Calculated properties

RbPd3As2 [C2/m]
functional: r2SCAN+rVV10
ρ_calc: 7.36 g/cm^3
energy above the convex hull of competing phases: 35 meV/atom
E_coh: 3.83 eV atom⁻¹
density of states at the Fermi level: 0.41 per eV per atom

GaLa2MnO6 [C2/m]
functional: DFT (r2SCAN)
net magnetization: 0.0 Bohr magnetons per atom

Os2ReTa2Zr [Pmma]
functional: DFT (r2SCAN)
ΔH_f: -0.5 eV atom⁻¹

InNa3O8P2 [C2/m]
functional: DFT (r2SCAN)
calculated direct gap E_g^dir: 4.53 eV

LiAgTe2F10 [C2]
functional: DD-r2SCANH with spin-orbit coupling
E_g^dir − E_g (DD-r2SCANH): 0.00 eV

BaCl3V [P2_1/m]
functional: r2SCAN+U+rVV10
net magnetization: 0.0 Bohr magnetons per atom

Au2HgP2 [Cmcm]
functional: DFT (r2SCAN)
modulus of rigidity (G): 28 GPa
Young's modulus: 74 GPa

Cd2CsP2Tl [P4/nmm]
functional: hybrid DFT (HSE06)
calculated direct gap E_g^dir: 1.42 eV

Cl6SiTl2 [P6_3mc]
functional: a fit to the RPA's screening (on r2SCAN's bands)
range-separation parameter: 1.28 Å⁻¹

manganese monobromide [P2_1/m]
functional: r2SCAN+U+rVV10
site magnetic moment (max.): 4.55 μ_B
saturation magnetization: 0.00 T

Zn5Te3S2 [I-4m2]
functional: r2SCAN+rVV10
V/N: 24 A^3/atom

CCr2LaSi2 [P4/mmm]
functional: DFT (r2SCAN)
modulus of rigidity (G): 102 GPa
Young's modulus: 247 GPa

ordered BaTe0.5Se1.5 [C2]
functional: hybrid DFT (HSE06)
calculated energy band gap: 1.5 eV

K2O6TcU [P4/mbm]
functional: DFT (r2SCAN)
ΔH_f: -2.5 eV atom⁻¹

CaH2O4Si [I4cm]
functional: r2SCAN+rVV10
net magnetization: 0.0 Bohr magnetons per atom

Co2ScSi [Fm-3m]
functional: DFT (r2SCAN)
site magnetic moment (max.): 1.04 μ_B
saturation magnetization: 0.00 T
absolute value of the spin polarization at E_F: 0.0 %
FM stabilisation energy against the most favourable competing order: -9.6 meV per magnetic atom

AlCs3S3 [C2/m]
functional: DFT (r2SCAN)
net magnetization: 0.0 Bohr magnetons per atom

Ba3Cl2In2O5 [I4/mmm]
functional: DFT-PBE
ρ_calc: 5.62 g/cm^3
energy above the convex hull of competing phases: 7 meV/atom
E_coh: 4.61 eV atom⁻¹

F8GeHf [C2/c]
functional: r2SCAN+rVV10
net magnetization: 0.0 Bohr magnetons per atom

Li3PbPt [P-6]
functional: DFT (r2SCAN)
ΔH_f: -0.3 eV atom⁻¹

K3Pt4Sn4 [I-43m]
functional: DFT-PBE
V/N: 26 A^3/atom

CaGeP2 [I-42d]
functional: r2SCAN+rVV10
ρ_calc: 3.20 g/cm^3
energy above the convex hull of competing phases: 95 meV/atom
E_coh: 3.98 eV atom⁻¹

CsO2Pt [C2/m]
functional: DFT (r2SCAN)
V/N: 25 A^3/atom

AuClLi2 [R-3m]
functional: hybrid DFT (HSE06)
calculated energy band gap: 0.8 eV